We ran DFT-HSE06 on an As vacancy with 2 F atoms added near the interface between Al2O3 and cation-terminated In0.5Ga0.5As(001) (2.0 Å into the In0.5Ga0.5As from interface 1, the upper cation-terminated (001) face of In0.5Ga0.5As against Al2O3) (remark: one site in one model) and found that its net spin moment of the cell at charge 0 is 1 μ_B and its Hirshfeld spin on the main spin-bearing atom, In, q = 0 is 0.41 μ_B.

When free-standing single layer of 1T-HfS2 with one adsorbed silicon atom is calculated with DFT-HSE06 (remark: such sites, shapes and spins missed their lab check), the overall spin moment when the charge is -1 is 3 μ_B, the distance from Si to the nearest S atom, charge state q = -1 is 2.34 Å, the Si height above the top atomic layer in charge state -1 is 1.26 Å and the Bader charge on Si (q = -1) is 1.24 e.